GeSb2Se4 [R-3m] by SCAN (remark: doubtful: the gap is so narrow that the bands may be inverted) => conduction-band effective mass 0.15 m_0
ordered Sn0.125Si0.875C [P-4m2] by TASK (remark: doubtful) => conduction-band effective mass 0.34 m_0
ZnCN2 [R-3m] by DFT (LDA) => conduction-band effective mass 0.74 m_0
KAgZn3S4 [Cm] by SOGGA => conduction-band effective mass 0.19 m_0
Mg6SeSTe4 [C2/m] by DFT-r2SCAN (remark: doubtful) => conduction-band effective mass 0.26 m_0
ordered Sr0.25Ca0.75S [P4/mmm] by DFT-PBEsol (remark: doubtful) => conduction-band effective mass 0.40 m_0
Na3GaP2O8 [C2/m] by DFT-PBEsol => conduction-band effective mass 0.49 m_0
MgZn2SSe2 [Cm] by MGGAC => conduction-band effective mass 0.22 m_0
CsSbTe2 [R-3m] by mBJ => conduction-band effective mass 0.20 m_0
Y2GaCu3O6 [C2/m] by AM05 => conduction-band effective mass 0.67 m_0
HfSn2S4Se2 [P-3m1] by BEEF-vdW => conduction-band effective mass 0.48 m_0
NaIn2I3 [Immm] by mBJ => conduction-band effective mass 0.46 m_0
HfTi2SnC4 [P3m1] by DFT-PBEsol => conduction-band effective mass 0.63 m_0
Na2Ag2Br3I [P4/mmm] by DFT-r2SCAN => conduction-band effective mass 0.25 m_0
Pb2Cd2S3Te [Pm] by DFT-r2SCAN => conduction-band effective mass 0.30 m_0
Rb4CdP2 [R-3m] by r2SCAN+SOC => conduction-band effective mass 0.28 m_0
ordered CdS0.6Te0.4 [I-4m2] by DFT-r2SCAN => conduction-band effective mass 0.11 m_0
BeZnSi2P4 [I-4] by DFT-r2SCAN (remark: doubtful) => conduction-band effective mass 0.41 m_0
Ba2TlNbO6 [I4/m] by DFT-HSE06 => conduction-band effective mass 0.34 m_0
TiAsPO6F2 [P3m1] by DFT-PBEsol (remark: doubtful) => conduction-band effective mass 1.11 m_0
CuAgGe2N2O2 [Pm] by r2SCAN+D3(BJ)-ATM => conduction-band effective mass 0.48 m_0
Na2TaBiO6 [R3] by DFT-r2SCAN => conduction-band effective mass 0.45 m_0
Ca2Cu4Te3Se [Cm] by HISS => conduction-band effective mass 0.22 m_0
Ba2ZrPbO6 [Fm-3m] by DFT-PBEsol => conduction-band effective mass 0.37 m_0